Crystal	Symmetry	Theory	Spin-orbit-induced spin splitting in the valence band [meV]	Valence-band spin-splitting strength αv [eV Å]	Spin-orbit-induced spin splitting in the conduction band [meV]	Coefficient α of the linear-in-k spin splitting in the conduction band [eV Å]
CsLa2CuS4	Cmcm, no. 63	r2SCAN+SOC	0.00	0.00	0.00	0.00